{"compound": "Al at the Σ3 (111)[1-10] symmetric tilt grain boundary in bcc Mo", "system": "substituting for Mo 2.9 Å from the boundary plane, one solute atom per 0.69 nm²", "method": "r2SCAN", "remark": "this method missed its lab check", "E_seg relative to a substitutional site in bulk Mo (negative if bound) [eV]": 0.11}
{"compound": "Al segregant at the Ti-terminated Mo(110)/TiN(111) coincidence interface", "system": "substitutional at the Mo site under greatest compression, 0.98 nm² per solute, 14:13 supercell matching, rotation 0.8°, in-plane strain in TiN of 0.2% and -2.7%", "method": "r2SCAN", "remark": "not checked against measurements; an idealized interface, with no sites tried inside the TiN", "E_seg relative to a substitutional site in bulk Mo (negative if bound) [eV]": 0.21}